{"compound": "GaAl3N4", "space_group": "P3m1", "system": "+3% biaxial strain in the (0001) plane, other dimensions held", "method": "PBEsol", "static dielectric constant ε0": 9.9}
{"compound": "α-gallium mononitride", "system": "cell parameters taken from AlN", "experiment": "unstrained GaN (P63mc): static permittivity = 9 (300 K)", "method": "PBE", "static dielectric constant ε0": 9.4}
{"compound": "Li6O2ClBr", "space_group": "P4/mmm, no. 123", "system": "uniaxial strain ∥ [001]: +3.6%, transverse dimensions constant", "method": "PBE", "static dielectric constant ε0": 17.7}
{"compound": "magnesium methanide (Mg2C)", "space_group": "Fm-3m, no. 225", "method": "PBEsol", "static dielectric constant ε0": 16.6}
{"compound": "GaAl5N6", "space_group": "Pm, no. 6", "method": "PBEsol", "static dielectric constant ε0": 8.7}
{"compound": "diindium pentatelluride (In2Te5)", "space_group": "I4/m, no. 87", "method": "PBE", "static dielectric constant ε0": 21.8}
{"compound": "In3ScAl2N6", "space_group": "P31m, no. 157", "system": "uniaxial strain ∥ [11-20]: -2.4%, transverse dimensions constant", "method": "PBE", "remark": "doubtful", "static dielectric constant ε0": 11.5}
{"compound": "rhombohedral tetraaluminium tricarbide", "system": "(11-20) biaxial strain, ε = +3%", "method": "PBEsol", "static dielectric constant ε0": 19.5}
{"compound": "ScGa2AlN4", "space_group": "P-42m", "method": "r²SCAN", "static dielectric constant ε0": 10.4}
{"compound": "w-boron nitride", "system": "under uniaxial strain of -3% in the [11-20] direction", "experiment": "unstrained BN (cubic): static permittivity = 7.1 (polycrystal, 298 K, hot-pressed compact of crystallites, infrared reflectivity oscillator analysis)", "method": "PBEsol", "static dielectric constant ε0": 6.7}
{"compound": "Mg2SnGeO6", "space_group": "R3, no. 146", "method": "PBE", "static dielectric constant ε0": 11.8}
{"compound": "Y2ScInN4", "space_group": "Cm, no. 8", "system": "(001) biaxial strain, ε = -2%", "method": "PBEsol", "static dielectric constant ε0": 47.6}
{"compound": "Ga2PAs", "space_group": "P-4m2, no. 115", "system": "sheared by +0.75% between the [110] and [001] axes", "method": "PBE", "remark": "doubtful", "static dielectric constant ε0": 15.1}
{"compound": "rutile TiO2", "space_group": "P42/mnm", "system": "-1% biaxial strain in the (001) plane", "experiment": "unstrained TiO2 (rutile, P42/mnm): static permittivity = 100 (static)", "method": "PBEsol", "remark": "doubtful", "static dielectric constant ε0": 289.7}
{"compound": "ScCu2InO4", "space_group": "C2/m", "method": "PBEsol", "remark": "doubtful", "static dielectric constant ε0": 11.3}
{"compound": "GaAlP2", "space_group": "P3m1, no. 156", "method": "r²SCAN", "static dielectric constant ε0": 10.4}
{"compound": "InAlPAs", "space_group": "P3m1, no. 156", "method": "PBEsol", "remark": "doubtful", "static dielectric constant ε0": 12.5}
{"compound": "ScGaAl2O6", "space_group": "P-3m1, no. 164", "method": "PBE", "static dielectric constant ε0": 15.3}
{"compound": "anhydrous lithium hydroxide (LiOH)", "space_group": "P4/nmm, no. 129", "system": "uniaxial strain ∥ [110]: -2.4%, transverse dimensions constant", "method": "PBE+D3(BJ)", "static dielectric constant ε0": 8.0}
{"compound": "tetragonal perovskite lead(II) titanate", "system": "(100) biaxial strain, ε = +2.4%", "experiment": "unstrained PbTiO3 (P4mm): static permittivity = 200 (ceramic, approximate)", "method": "PBE", "static dielectric constant ε0": 32.4}
{"compound": "half-Heusler TaFeSb", "method": "PBE", "static dielectric constant ε0": 36.8}
{"compound": "silicon(IV) oxide (SiO2)", "space_group": "I4_1/amd, no. 141", "system": "+4.5% (100) biaxial strain, out-of-plane dimension fixed", "experiment": "unstrained SiO2 (amorphous): static permittivity = 3.9 (298 K)", "method": "PBEsol", "static dielectric constant ε0": 12.2}
{"compound": "β-trimagnesium diarsenide", "system": "(10-10) biaxial strain, ε = +2%", "method": "PBEsol", "remark": "doubtful", "static dielectric constant ε0": 27.1}
{"compound": "Sn2S3Se", "space_group": "P3m1, no. 156", "system": "1 GPa", "method": "PBE+D3(BJ)", "remark": "doubtful", "static dielectric constant ε0": 17.2}